DFT results

When the Si-O bond-breaking step in wet etching of low-k OSG (modeled by the Si(CH3)(OH)2-OSiH3 cluster) by aqueous F⁻ (3 additional explicit H₂O, etchant at 1 mol L⁻¹, associative reaction path) is calculated with ωB97M-V/SMD//B3LYP-D4 (remark: this method missed its lab check), the activation free energy at 25 °C (largest rise from the reactants or any earlier minimum) is 64.0 kJ mol⁻¹, the log10(k_Eyring/s⁻¹) per bond at 25 °C with 1 mol/L etchant is 1.6 and the log_10 of the per-bond second-order Eyring rate constant (M⁻¹ s⁻¹) at 25 °C in the dilute limit is 1.6.
When the aqueous Si(OH)3-Cl + HF reaction (Si-Cl cleavage) (plus 3 explicit H2O, etchant conc. 1 M, proceeding associatively on a path other than the lowest found) is calculated with ωB97M-V/SMD//B3LYP-D4 (remark: this method missed its lab check), the activation free energy at 25 °C (largest rise from the reactants or any earlier minimum) is 47.1 kJ mol⁻¹.
We ran ωB97M-V/SMD//B3LYP-D4 on the reaction of H3O⁺(aq) with the SnO2 model cluster Sn(OH)3-OSn(OH)3 that hydrolyzes the Sn–O bond (reactants plus 4 explicit H2O, etchant conc. 1 M, hydrolysis route) (remark: this method missed its lab check; the metal has fewer neighbors than in many solids, so may react far more easily than its film; the metal may hold too few waters; ωB97M-V's barriers on metals are below measured ones; forms with a further bridge, which can be much lower, were left out) and found that its activation free energy at 25 °C (largest rise from the reactants or any earlier minimum) is 41.4 kJ mol⁻¹ and its log10(k_Eyring/s⁻¹) per bond at 25 °C with 1 mol/L etchant is 5.5.
When HF-promoted aqueous Si–Cl hydrolysis in SiH(SiH3)2–Cl (a model cluster for Si after halogen etching) (3 additional explicit H₂O, etchant at 1 mol L⁻¹, associative reaction path) is calculated with LC-ωPBE-D3(BJ)/SMD//B3LYP-D4 (remark: this method missed its lab check; rough, as its top isn't a saddle), the activation free energy at 25 °C (largest rise from the reactants or any earlier minimum) is 36.7 kJ mol⁻¹ and the log10(k_Eyring/s⁻¹) per bond at 25 °C with 1 mol/L etchant is 6.4.